- clean W(110), reaction HfI4 → HfI3* + I* at a full inhibitor layer of aniline (bound by aniline → C6H6N* + ½ H2; 2.7 per nm²), less one molecule per cell,, 1.48 nm² slab cell, gas phase at 10 Pa: transition-state theory on optB88-vdW//r2SCAN+rVV10 (remark: not checked against measurements; with estimated vibrations) Arrhenius activation energy of the reaction from the adsorbed state (250 °C) 0.71 eV, log10 of the rate constant of the reaction from the adsorbed state in s⁻¹ (250 °C) 6.3, log10 of the reaction probability per collision (250 °C) 0.0
- bare TiN(100), reaction [C4H9S]* + NiCp2 → C5H5* + [C4H9S]Ni(C5H5) (NiCp2 = bis(cyclopentadienyl)nickel) at a full inhibitor layer of butanethiol (bound by BuSH → C4H9S* + ½ H2; 5.6 per nm²), 1.78 nm² cell, gas at 10 Pa: transition-state theory on optB88-vdW//r2SCAN+rVV10 (remark: not checked against measurements; from a constrained structure, not a true saddle; the reference layer relaxed to a lower form; with estimated vibrations) Arrhenius activation energy of the reaction from the adsorbed state (250 °C) 5.40 eV, log10 of the rate constant of the reaction from the adsorbed state in s⁻¹ (250 °C) -39.1, log10 of the reaction probability per collision (250 °C) -51.7
- Si(100)-(2×1) with Cl-Si-Si-Cl surface dimers (one Cl per dimer atom), reaction Cl* + Hf(MeCp)2Me(OMe) → Me* + Hf(MeCp)2Cl(OMe) (Hf(MeCp)2Me(OMe) = methoxo(methyl)bis(methylcyclopentadienyl)hafnium), 1.18 nm² slab cell, gas phase at 10 Pa: transition-state theory on HSE06-D3(BJ)//r2SCAN+rVV10 (remark: r2SCAN+rVV10 missed its lab check on sticking probabilities; a lower path may exist; the saddle covers only part of the step) Arrhenius activation energy of the reaction from the adsorbed state (250 °C) 0.71 eV, log10 of the rate constant of the reaction from the adsorbed state in s⁻¹ (250 °C) 5.0, log10 of the reverse rate constant in s⁻¹ (250 °C) -6.2, log10 of the reaction probability per collision (250 °C) -7.9
- amorphous WO3, OH coverage 4.1 nm⁻² (native WOx model), reaction MoCl5 → MoCl4* + Cl* at a full inhibitor layer of acetic acid (bound by AcOH + OH* → C2H3O2* + H2O; 3.4 per nm²), less one molecule per cell,, 1.46 nm² slab cell, gas phase at 10 Pa: transition-state theory on HSE06-D3(BJ)//r2SCAN+rVV10 (remark: not checked against measurements; a higher saddle may lie on the way; an unconfirmed saddle; one patch of a glass that a learned potential made; with estimated vibrations) Arrhenius activation energy of the reaction from the adsorbed state (400 °C) 0.71 eV, log10 of the rate constant of the reaction from the adsorbed state in s⁻¹ (400 °C) 7.2, log10 of the reverse rate constant in s⁻¹ (400 °C) 6.2, log10 of the forward rate per site in s⁻¹, ignoring the reverse reaction (400 °C) 2.4
- amorphous SiO2 with 4.1 OH/nm², reaction O-H* + NiCp2 → O-Ni(C5H5)* + CpH (NiCp2 = bis(cyclopentadienyl)nickel) at a full inhibitor layer of (dimethylamino)trimethylsilane (bound by SiMe3(NMe2) + H* → SiC3H9* + C2H7N; 2.8 per nm²), 1.45 nm² slab cell, gas phase at 10 Pa: transition-state theory on HSE06-D3(BJ)//r2SCAN+rVV10 (remark: not checked against measurements; one patch of a glass that a learned potential made; the slab has a lower form; with estimated vibrations) Arrhenius activation energy of the reaction from the adsorbed state (250 °C) 2.73 eV, log10 of the rate constant of the reaction from the adsorbed state in s⁻¹ (250 °C) -14.0, log10 of the reverse rate constant in s⁻¹ (250 °C) 4.3, log10 of the reaction probability per collision (250 °C) -25.7
- hydroxylated rutile SnO2(110) surface, terminal OH density 4.7 nm⁻² and bridging OH density 4.7 nm⁻², reaction O-H* + MoF6 → O-MoF5* + HF, 1.29 nm² slab cell, gas phase at 10 Pa: transition-state theory on ωB97M-V//r2SCAN+rVV10 (remark: r2SCAN+rVV10 missed its lab check on sticking probabilities; a lower path may exist; a proton moves first, over the path's highest saddle; includes a surface proton's move; other bonds change too; sensitive to the slab's thickness) Arrhenius activation energy of the reaction from the adsorbed state (250 °C) 0.34 eV, log10 of the rate constant of the reaction from the adsorbed state in s⁻¹ (250 °C) 10.3
- Cu2O(100) with 5.6 bridging OH per nm² (a model of copper's native oxide), carrying the product of O-H* + Mo(MeCp)(CO)2(NO) → O-Mo(CO)2(NO)* + MeCpH, reaction Mo(CO)2(NO)* + H2 → MoH(CO)2(NO)* + H* (with that H on an atom that held the fragment), 1.43 nm² slab cell, gas phase at 10 Pa: transition-state theory on r2SCAN+rVV10 (remark: not checked against measurements) Arrhenius activation energy of the reaction from the adsorbed state (250 °C) 0.98 eV, log10 of the prefactor of the reaction from the adsorbed state in s⁻¹ (250 °C) 12.7, log10 of the rate constant of the reaction from the adsorbed state in s⁻¹ (250 °C) 3.3, log10 of the reverse rate constant in s⁻¹ (250 °C) 1.0, log10 of the forward rate per site in s⁻¹, ignoring the reverse reaction (250 °C) -6.8
- bare tetragonal W2N(001) (β-Mo2N structure type), reaction Ru(EtCp)2 → C14H17Ru* + H* (by C-H scission, on the surface's metal atoms; Ru(EtCp)2 = bis(ethylcyclopentadienyl)ruthenium) at a full inhibitor layer of (dimethylamino)trimethylsilane (bound by SiMe3(NMe2) → SiC5H14N* + ½ H2; 2.0 per nm²), 1.46 nm² slab cell, gas phase at 10 Pa: transition-state theory on rev-vdW-DF2//r2SCAN+rVV10 (remark: not checked against measurements; its electronic state is in doubt; the slab has a lower form; the top may be a constrained point on the way into the layer; with estimated vibrations) Arrhenius activation energy of the reaction from the adsorbed state (250 °C) 1.39 eV, log10 of the rate constant of the reaction from the adsorbed state in s⁻¹ (250 °C) -1.6, log10 of the reverse rate constant in s⁻¹ (250 °C) 9.2, log10 of the reaction probability per collision (250 °C) -12.2
- aminated m-HfO2(001) (3.8 μ-NH2 and 3.8 μ-OH per nm²), reaction N-H* + MoO2Cl2 → N-MoO2Cl* + HCl, 1.06 nm² slab cell, gas phase at 10 Pa: transition-state theory on HSE06-D3(BJ)//r2SCAN+rVV10 (remark: r2SCAN+rVV10 missed its lab check on sticking probabilities; a higher saddle may lie on the way; the slab has a lower form) Arrhenius activation energy of the reaction from the adsorbed state (250 °C) 1.12 eV, log10 of the rate constant of the reaction from the adsorbed state in s⁻¹ (250 °C) 1.8, log10 of the reverse rate constant in s⁻¹ (250 °C) 8.9, log10 of the reaction probability per collision (250 °C) 0.0
- disordered RuO2 layer on Ru(0001), with 3.8 OH per nm² (a model of ruthenium's native oxide), carrying the product of O-H* + MoOF4 → O-MoOF3* + HF, reaction MoOF3* + H2 → MoHOF2* + HF, 1.57 nm² slab cell, gas phase at 10 Pa: transition-state theory on optB88-vdW//r2SCAN+rVV10 (remark: not checked against measurements; its electronic state is in doubt; one patch of a glass that a learned potential made) Arrhenius activation energy of the reaction from the adsorbed state (250 °C) 1.55 eV, log10 of the rate constant of the reaction from the adsorbed state in s⁻¹ (250 °C) -4.9, log10 of the reverse rate constant in s⁻¹ (250 °C) 8.3, log10 of the reaction probability per collision (250 °C) -17.3
- bare Ru(0001), reaction Ru(tmm)(CO)3 → Ru(tmm)(CO)2* + CO* (Ru(tmm)(CO)3 = tricarbonyl(trimethylenemethane)ruthenium) at a full inhibitor layer of 1,2-ethanedithiol (bound by ethanedithiol → C2H5S2* + ½ H2; 3.2 per nm²), 1.57 nm² cell, gas at 10 Pa: transition-state theory on optB88-vdW//r2SCAN+rVV10 (remark: not checked against measurements; from a constrained structure, not a true saddle; the inhibitors move aside, over an unknown barrier; the top may be a constrained point on the way into the layer; with estimated vibrations) Arrhenius activation energy of the reaction from the adsorbed state (250 °C) 0.23 eV, log10 of the rate constant of the reaction from the adsorbed state in s⁻¹ (250 °C) 10.6, log10 of the reverse rate constant in s⁻¹ (250 °C) 1.9, log10 of the forward rate per site in s⁻¹, ignoring the reverse reaction (250 °C) 1.2
- clean Pt(111), reaction [C2H3O2]* + Ru(tmm)(CO)3 → [C2H3O2]Ru(tmm)(CO)2* + CO (Ru(tmm)(CO)3 = tricarbonyl(trimethylenemethane)ruthenium) at a full inhibitor layer of acetic acid (bound by AcOH → C2H3O2* + ½ H2; 7.2 per nm²), 1.67 nm² slab cell, gas phase at 10 Pa: transition-state theory on rev-vdW-DF2//r2SCAN+rVV10 (remark: not checked against measurements; an unconfirmed saddle; with estimated vibrations) Arrhenius activation energy of the reaction from the adsorbed state (250 °C) 1.97 eV, log10 of the rate constant of the reaction from the adsorbed state in s⁻¹ (250 °C) -7.2, log10 of the reverse rate constant in s⁻¹ (250 °C) 7.2, log10 of the reaction probability per collision (250 °C) -23.2